We ran r2SCAN+rVV10 on a-SiO$_{2}$-Na$_{2}$O-P$_{2}$O$_{5}$ (molar ratio 78:16.5:5.5) (remark: a learned potential made the glass) and found that its minimum thermal conductivity at 300 K (Cahill-Pohl model) is 0.93 W/(m K), its Cahill–Pohl κ$_{min}$ in the high-temperature limit is 1.0 W/(m K), its compressional wave velocity is 5.09 km/s and its shear wave velocity is 2.99 km/s.